We ran SCAN+rVV10 on SnHfS3Te [P3m1] (remark: doubtful) and found that its mean density of states in a window of roughly ±0.4 eV centred on EF is 0.236 states/eV per atom.

When La3AuGa3Ge2 [P-62m] is calculated with PET-MAD-S 1.6 (machine-learned potential), the single-crystal elastic constant C11 is 39.54 GPa, the single-crystal elastic constant C12 is 80.67 GPa, the single-crystal elastic constant C13 is 42.98 GPa, the single-crystal elastic constant C33 is 130.8 GPa and the single-crystal elastic constant C44 is 30.09 GPa.

When the (10-10) surface of Ga4PtRu3 [R-3m] (3.7 Å thick film) is calculated with HSE06 hybrid DFT, the computed band gap is 0.00 eV.

When Fe5Sb4 [I4/m] is calculated with r2SCAN meta-GGA, the lattice parameter a is 9.350 Å and the lattice constant c is 3.880 Å.

When SnPd2SrAs [P4/nmm] is calculated with r2SCAN meta-GGA, the lattice parameter a is 4.697 Å and the lattice constant c is 9.935 Å.

We ran PET-OMat-S (machine-learned potential) on ZnZrHfMg [P4mm] and found that its volume per atom is 20.5 A^3/atom.

We ran r2SCAN meta-GGA on N substituting for P (site 3 of 3) in Ga8P6AsSb [Amm2] (5.56% N) and found that its lattice parameter a is 7.807 Å, its lattice constant b is 7.818 Å, its lattice constant c is 11.05 Å, its mean dopant-site bond length (CN = 4) is 2.068 Å and its ΔV_atom/V_atom is -2.093 %.

When KC2N5H4O6 [P1] is calculated with r2SCAN+D3(BJ) (remark: doubtful), the hole effective mass mh* harmonically averaged over directions is 4.008 m₀.